{"formula": "orthorhombic MnLa3O6", "sg": "Cmc21", "xc": "r2SCAN+U and HSE06", "maximum e33 over all directions [C/m²]": 0.21, "longitudinal d_max [pC/N]": 0.9, "maximum piezoelectric strain constant in shear [pC/N]": 2.6, "absolute value of the hydrostatic piezoelectric charge coefficient [pC/N]": 2.4, "effective g33 along the optimum direction [mV m/N]": 5.7, "max. thickness-mode k² [%]": 0.1}
{"formula": "SrCaTeSe", "sg": "R3m", "xc": "r2SCAN+rVV10 and r2SCAN", "maximum e33 over all directions [C/m²]": 0.10, "longitudinal d_max [pC/N]": 1.2, "maximum piezoelectric strain constant in shear [pC/N]": 2.1, "absolute value of the hydrostatic piezoelectric charge coefficient [pC/N]": 0.7, "effective g33 along the optimum direction [mV m/N]": 12.8, "max. thickness-mode k² [%]": 0.1}
{"formula": "rhabdophane-type NdPO4", "xc": "r2SCAN meta-GGA", "maximum e33 over all directions [C/m²]": 0.00, "longitudinal d_max [pC/N]": 0.0, "maximum piezoelectric strain constant in shear [pC/N]": 0.7, "absolute value of the hydrostatic piezoelectric charge coefficient [pC/N]": 0.0, "effective g33 along the optimum direction [mV m/N]": 0.0, "max. thickness-mode k² [%]": 0.0}
{"formula": "triclinic FeW3P6O24", "sg": "P1", "xc": "r2SCAN+U and HSE06", "maximum e33 over all directions [C/m²]": 0.22, "longitudinal d_max [pC/N]": 2.8, "maximum piezoelectric strain constant in shear [pC/N]": 6.2, "absolute value of the hydrostatic piezoelectric charge coefficient [pC/N]": 2.3, "effective g33 along the optimum direction [mV m/N]": 34.3, "max. thickness-mode k² [%]": 0.5}